Q: What does r²SCANh give for Ti7Hf15PtPdO48 (Cmm2)?
A: The ρ_calc is 8.05 g/cm³.

Q: What does PBEsol give for Al4GeP3 (P-4m2)?
A: The ρ_calc is 2.68 g/cm³, the decomposition energy (negative if stable) is 72 meV per atom and the D(EF) is 0.10 per eV per atom.

Task: estimate the r2SCAN result for the (110) surface plane of AlRuFeV (P4/nmm).
Answer: work function φ 4.73 eV

Q: What does r2SCAN give for Cs2K (P42/mnm)?
A: The ρ_calc is 1.59 g/cm³, the decomposition energy (negative if stable) is 12 meV per atom, the energy of cohesion is 0.73 eV/atom and the D(EF) is 1.01 per eV per atom.

Q: What does PBEsol give for Ra2TeO5 (Pnma)?
A: The ρ_calc is 8.47 g/cm³ and the decomposition energy (negative if stable) is -17 meV per atom.

Task: estimate the HSE06 result for HfZn2Cs2SeS4 (C2/c).
Answer: theoretical minimum direct energy gap 1.46 eV and theoretical SOC-corrected band gap 1.44 eV

Q: What does r²SCAN+rVV10 give for Bi4Sn6AlTi21Cs (Amm2)?
A: The net spin moment is 0.00 μB per atom.

Q: What does r2SCAN give for Cu3TlTe3 (Cmcm)?
A: The ρ_calc is 6.84 g/cm³, the decomposition energy (negative if stable) is 31 meV per atom and the D(EF) is 0.36 per eV per atom.

Task: estimate the r²SCAN+rVV10 result for Zr6CsSi6Te4Se2I (Cmcm).
Answer: E_f -1.08 eV/atom

Task: estimate the r²SCAN+rVV10 result for Mo16Ta18RaAs4 (P4/mmm).
Answer: volume 17.8 Å^3/atom

Task: estimate the r²SCAN+rVV10 result for CsDyMgSe3 (Cmcm).
Answer: shear modulus 18 GPa and E-modulus 45 GPa

Q: What does HSE06 give for SnCaK2O4 (P2/c)?
A: The volume is 14.9 Å^3/atom.

Task: estimate the r2SCAN result for Mg21O20 (Pmmm).
Answer: Wulff-averaged surface energy 0.25 J/m², proportion of the equilibrium particle surface occupied by the dominant facet type 84 %, flatness of the minimum-surface-energy crystal shape 10.24, elongation of the equilibrium crystal habit 1 and sphericity of the Wulff shape 0.43

Task: estimate the HSE06 result for Si39C41 (Cm).
Answer: theoretical band gap Eg 2.86 eV

Task: estimate the r²SCAN+rVV10 result for AlIn2Hf4N2 (P63/mmc).
Answer: ρ_calc 10.92 g/cm³, decomposition energy (negative if stable) 102 meV per atom, energy of cohesion 6.05 eV/atom and D(EF) 0.35 per eV per atom

Task: estimate the r2SCAN result for the (110) surface plane of sodalite-type Al6Ca4O13.
Answer: ionization potential (IP) 4.81 eV

Q: What does r²SCAN+rVV10 give for La12PdBi6Se5 (C2/m)?
A: The E_f is -1.62 eV/atom.

Q: What does r2SCAN give for Cs2Ba4Sc20Hf2Ge6N17 (I4/mmm) (remark: the magnetic order is undecided)?
A: The maximum atomic magnetic moment μ_max is 0.07 μ_B, the magnetisation μ0M is 0.02 T, the Fermi-level spin polarization magnitude is 13 % and the energy advantage of parallel spin alignment over the best alternative arrangement is 2 meV per magnetic atom.

Q: What does r2SCAN give for the (10-2) surface plane of Nb4TaS4 (Pm)?
A: The surface energy is 1.31 J/m².

Q: What does r2SCAN give for Bi2Sn12CdPtIr11Ni (P3m1)?
A: The E_f is -0.21 eV/atom.

Q: What does r2SCAN give for SnB2O4 (Ama2)?
A: The compression modulus is 158 GPa.

Q: What does r²SCAN+rVV10 give for Gd2O2Te (I4/mmm)?
A: The net spin moment is 0.00 μB per atom.

Q: What does r2SCAN give for a neutral Cd vacancy in CdAl2SiP4 (Pc) (Cd-rich)?
A: The E_f is 3.44 eV.

Q: What does r²SCAN+D4 give for AuBi4Te3 (R-3m)?
A: The volume is 32.5 Å^3/atom.

Task: estimate the HSE06 result for IrGaPr2O6 (P21/c) (remark: 4f levels left out).
Answer: theoretical minimum direct energy gap 3.20 eV and theoretical SOC-corrected band gap 3.02 eV

Q: What does r2SCAN give for the (0001) surface plane of Pt2Ta8C7 (R-3m)?
A: The E_ads(F) from r2SCAN is 0.13 eV.

Task: estimate the r²SCAN+rVV10 result for the (100) surface plane of HfTl2O3 (Cmcm).
Answer: surface energy 0.46 J/m²

Q: What does r²SCAN+rVV10 give for Mg5Rb5CsBr2Cl14 (I4mm) (spin polarization neglected)?
A: The volume is 26.4 Å^3/atom.

Q: What does r2SCAN give for Vac_O^0 in NbO5As (Pnma) (O-rich)?
A: The E_f is 2.28 eV.

Q: What does r²SCAN+rVV10 give for Sn2Se3 (Pnma)?
A: The Wulff-averaged surface energy is 0.30 J/m², the proportion of the equilibrium particle surface occupied by the dominant facet type is 32 %, the flatness of the minimum-surface-energy crystal shape is 1.23, the elongation of the equilibrium crystal habit is 1.69, the sphericity of the Wulff shape is 0.86 and the formation energy of a 5 nm nanoparticle is -0.382 eV/atom.

Task: estimate the r2SCAN result for Rb2PaTaO6 (Imma).
Answer: separation between the self-trapped electron level and the bottom of the conduction band 1.46 eV, energy gain on self-trapping of an excess electron 0.52 eV and self-trapping energy of a metal- or metalloid-centered electron polaron 0.52 eV

Task: estimate the r2SCAN result for MoNiN2 (P63/mmc).
Answer: volume 9.4 Å^3/atom